DFT results

formula & space group & system & theory & mean transverse strain [%] \\
\hline
Ga2Al2N3As & P3m1 & +2% uniaxial strain along [11-20] & GGA-PBE & -0.442 \\
Na₂SrV₄O₁₂ & P4/nbm & +3% uniaxial deformation along [110] & GGA-PBEsol & -0.900 \\
ordered ScGa₀.₅Al₀.₅O₃ & P6̄m2 & -1.6% uniaxial deformation along [0001] & GGA-PBEsol & 0.514 \\
In₂Ga₂Al₃P₇ & I4̄m2 & -2% uniaxial deformation along [001] & GGA-PBEsol & 0.695 \\
ordered Nb₀.₈Ta₀.₂N & P6̄m2 & +1% uniaxial deformation along [0001] & GGA-PBEsol & -0.176 \\
PtZnSeTe & P4/mmm & -1.2% uniaxial deformation along [110] & r2SCAN meta-GGA & 0.255 \\
Ba2ZrTiO6 & P4/mmm & +2% uniaxial strain along [110] & GGA-PBE & -0.448 \\
VNbO₄ & I4̄m2 & -2.25% uniaxial deformation along [001] & GGA-PBE & 0.589 \\
Fe3Co3Ni4 & P4mm & +2% uniaxial strain along [001] & GGA-PBE & -0.641 \\
ZrN & P6₃/mmc & +0.5% uniaxial deformation along [0001] & GGA-PBEsol & -0.098 \\
InGaZnO₄ & R3m & +0.75% uniaxial deformation along [11̄00] & GGA-PBE & -0.254 \\
Ga₂AlPAs₂ & P3m1 & -1.2% uniaxial deformation along [0001] & GGA-PBE & 0.225 \\